DFT-r2SCAN predicts that the Ba-Pt-Sn compound Ba2PtSn (P21/m) (remark: elastically unstable) has a density of 6.89 g/cc.
DFT-r2SCAN predicts that Sr2PdGa10 (I4/mmm) has a density of 6.26 g/cc.
DFT-r2SCAN gives the La-Fe-Al compound LaFe2Al10 (Cmcm) a density of 4.17 g/cc.
DFT-r2SCAN gives the Fe-Co compound Fe8Co (I4/mmm) a density of 8.01 g/cc.
DFT-r2SCAN gives AgGeNbO5 (C2/c) a density of 5.59 g/cc.
r2SCAN+rVV10 gives C5H4NI (Fdd2) a density of 2.43 g/cc.
DFT-r2SCAN gives EuSnF7 (europium tin fluoride) (P21) a density of 4.79 g/cc.
r2SCAN+rVV10 gives BaAgInP2 (barium silver indium phosphide) (C2/m) (remark: elastically unstable) a density of 5.36 g/cc.